Simulation summary

At the r²SCAN level, ZrMn₃B₂ (P6/mmm, No. 191) shows a first-neighbor distance r(Mn–B) of 2.13 Å and a first-neighbor distance r(Zr–B) of 2.90 Å.